Simulation summary

We ran r2SCAN on MnOF (C2/m) and found that its paramagnetic Curie temperature θp is -251 K.
We ran r2SCAN on Ti2Mn3Ge (R-3m) and found that its paramagnetic Curie temperature θp is -706 K.
We ran r2SCAN on TiCrCo (Imma) and found that its paramagnetic Curie temperature θp is -5.9 K.
When Hf3Fe2Zn (P4/mmm) is calculated with r2SCAN, the paramagnetic Curie temperature θp is 636 K.